DFT results

Task: estimate the r2SCAN result for Sm2Cu(SO4)2(TeO3)2 (P-1) (remark: 4f levels left out).
Answer: energy above hull 0.0 meV/atom, density 5.20 g/cm³, net moment without 4f moments 0.00 μB per formula unit and formation energy with spin-orbit coupling -1.972 eV/atom

Task: estimate the r²SCAN+rVV10 result for C12H11Fe2NO8S2 (P-1, No. 2).
Answer: calculated least direct gap 2.02 eV

Q: What does r²SCAN+rVV10 give for In2PbTl2Br6 (C2/m, No. 12)?
A: The energy above hull is 63 meV/atom, the cohesive energy is 2.85 eV/atom, the density is 5.41 g/cm³ and the formation energy with spin-orbit coupling is -0.791 eV/atom.

Q: What does r2SCAN give for AuYCaSi3 (Fmmm, No. 69)?
A: The interband ε2 (0.5 eV) is 15, the interband ε2 (0.75 eV) is 17, the interband ε2 (1 eV) is 17, the interband ε2 (1.25 eV) is 13, the interband ε2 (1.5 eV) is 14 and the interband ε2 (2 eV) is 16.